{"formula": "(110) Co4Ni3 surface", "sg": "#71", "case": "6.0 Å thick film", "xc": "PET-OMat-S (machine-learned potential)", "γ_surf [J m-2]": 2.08}
{"formula": "Y4Zn3Ga", "sg": "#166", "case": "neutral vacant yttrium site (next to 1 Ga and 7 Zn), periodic cell with 32 atoms", "xc": "DFT-PBEsol", "DOS within ~0.4 eV of EF [states/eV per atom]": 0.844}
{"formula": "Pt2STe3", "sg": "C2/m", "xc": "HSE06+D3(BJ)", "remark": "doubtful: it includes the strain energy of another functional's geometry", "formation energy from the elements [eV per atom]": -0.38}
{"formula": "Mg4Sc3TiRh4Pt4", "sg": "#111", "xc": "PET-OMAD-S (machine-learned potential)", "single-crystal elastic constant C11 [GPa]": 135.0, "single-crystal elastic constant C12 [GPa]": 160.7, "single-crystal elastic constant C13 [GPa]": 115.0, "single-crystal elastic constant C33 [GPa]": 191.3, "single-crystal elastic constant C44 [GPa]": 72.67, "largest normal-mode wavenumber at the simulation cell's Brillouin-zone center [cm⁻¹]": 342.8}
{"formula": "In3Ga5Se4S4", "sg": "P3m1", "case": "Te substituting for Se (site 2 of 4), 1 in 12", "xc": "HSE06+D3(BJ)", "calculated largest spacing between adjacent energy levels near the Fermi level [eV]": 1.530, "calculated energy of the lowest unoccupied state relative to the highest occupied state [eV]": 1.530}
{"formula": "MgRh3B", "sg": "#5", "case": "copper dopant on a magnesium site, 1 of 6 replaced", "xc": "r²SCAN+SOC", "DOS within ~0.4 eV of EF [states/eV per atom]": 0.645}
{"formula": "Ca2MoO5", "sg": "#5", "xc": "DFT-r2SCAN", "atomic volume [Å^3/atom]": 15.0}
{"formula": "GaTe", "sg": "R-3m", "case": "sheet, 1 layer", "xc": "DFT (LDA)", "electron affinity [eV]": 4.11}